Computed values

1. DyZnGa in P63/mmc: r2SCAN meta-GGA modulus of elasticity in shear 63 GPa, Young's modulus (Y) 151 GPa
2. La2Ni4AlSi3 in P-4m2: r2SCAN meta-GGA modulus of elasticity in shear 54 GPa, Young's modulus (Y) 142 GPa